r2SCAN gives Zn8SeTe7 in P-42m, no. 111 a hole mass (harmonic mean over directions) of 0.232 m_e. PBEsol gives CdZn4S4Se in Imm2, no. 44 a transverse speed of sound in a polycrystal of 2.498 km/s and an elastic Debye temperature of 302.7 K. PBEsol predicts that CsVTe2 in C2/c, no. 15 has a density of states within about 0.2 eV of the Fermi level of 0.640 states/eV per atom, a spin polarisation near the Fermi level of -42.21 % and a largest spin moment on one atom of 0.526 μB. PBEsol+SOC predicts that PdPtGe in F-43m, no. 216 has a density of states within about 0.2 eV of the Fermi level of 0.512 states/eV per atom.